Computed values

Task: estimate the r²SCAN result for a neutral palladium vacancy defect (site 2 of 3) in CaPd6Cu6 (C2/m) (26-atom supercell).
Answer: density of states within about 0.4 eV of the Fermi energy 0.329 states/eV per atom

Q: What does BEEF-vdW give for Mn substituting for Ta in TaZn3 (P4/mmm) (1 in 8)?
A: The density of states within about 0.4 eV of the Fermi energy is 0.299 states/eV per atom, the spin polarization near the Fermi level is 7.29 %, the total spin moment per cell is 3.247 Bohr magnetons and the maximum local spin moment is 3.102 Bohr magnetons.

Q: What does r²SCAN give for Ca2Mg25Sc18Ru9 (Cmmm) (middle pair)?
A: The density of states within about 0.4 eV of the Fermi energy is 0.432 states/eV per atom.

Task: estimate the BEEF-vdW result for cadmium on the indium site in BaCu2In (R-3m) (site fraction 1/8).
Answer: density of states within about 0.4 eV of the Fermi energy 0.555 states/eV per atom